Calculated properties

compound	space group	method	result	measured
Mn1 Ni1 O3	No. 221	r2SCAN	ρ 5.53 g/cm3; E$_{hull}$ (compound itself excluded from the hull) 881 meV/atom; cohesive energy 4.15 eV/atom; density of states at the Fermi level 0.76 per eV per atom	-
KRuO3	R-3	r2SCAN	ρ 4.29 g/cm3; cohesive energy 4.53 eV/atom	-
gallium germanium telluride	No. 166	rev-vdW-DF2	ρ 5.28 g/cm3; E$_{hull}$ (compound itself excluded from the hull) 2 meV/atom	density = 5.46 g/cm³ (rhombohedral, calculated from lattice parameters, X-ray)
B3 Ba4 Li1 N6	No. 229	r2SCAN	ρ 4.61 g/cm3; E$_{hull}$ (compound itself excluded from the hull) 14 meV/atom; cohesive energy 5.25 eV/atom	density = 4.564 g/cm³ (cubic, X-ray density)
Cr1 K1 O8 Se2	No. 12	r2SCAN	ρ 3.57 g/cm3; E$_{hull}$ (compound itself excluded from the hull) -16 meV/atom; cohesive energy 3.99 eV/atom	-
Ac2 Mg1 Sb4	No. 119	r²SCAN+rVV10	ρ 7.00 g/cm3; E$_{hull}$ (compound itself excluded from the hull) 14 meV/atom; cohesive energy 3.92 eV/atom; density of states at the Fermi level 0.25 per eV per atom	-
F11 Mn4	No. 1	r²SCAN+U	ρ 3.74 g/cm3; E$_{hull}$ (compound itself excluded from the hull) 38 meV/atom	-
Cs4 Mn1 Se4 Sr1	No. 23	PBE	ρ 3.95 g/cm3; E$_{hull}$ (compound itself excluded from the hull) 58 meV/atom; cohesive energy 3.06 eV/atom	-
K2CdRuCl6	Fm-3m	r²SCAN+rVV10	ρ 3.41 g/cm3; cohesive energy 3.24 eV/atom	-
Li1 O2 V1	No. 8	r2SCAN	ρ 4.19 g/cm3; E$_{hull}$ (compound itself excluded from the hull) 107 meV/atom; cohesive energy 5.46 eV/atom	Li1 O2 V1 (R-3m): density = 4.4 g/cm³
KAg2LaTe4	I4mm	r²SCAN+rVV10	ρ 6.41 g/cm3; E$_{hull}$ (compound itself excluded from the hull) 44 meV/atom; cohesive energy 3.57 eV/atom; density of states at the Fermi level 0.14 per eV per atom	-
Tl3POS3	P-1	r2SCAN	ρ 6.05 g/cm3; cohesive energy 3.45 eV/atom	-
La1 Rh2 Si1 Sn1	No. 129	r2SCAN	ρ 8.42 g/cm3; E$_{hull}$ (compound itself excluded from the hull) 34 meV/atom; cohesive energy 5.52 eV/atom; density of states at the Fermi level 0.53 per eV per atom	-
Li3 Mn1 Rb2 S4	No. 72	r2SCAN	ρ 2.79 g/cm3; cohesive energy 3.44 eV/atom; density of states at the Fermi level 0.352 per eV per atom	-
Cs1 Fe1 O3	No. 194	r²SCAN+U	ρ 4.62 g/cm3; E$_{hull}$ (compound itself excluded from the hull) 105 meV/atom	-
Pb1 S3 Sr2	No. 164	r²SCAN+rVV10	ρ 4.91 g/cm3; E$_{hull}$ (compound itself excluded from the hull) 16 meV/atom; cohesive energy 4.58 eV/atom	-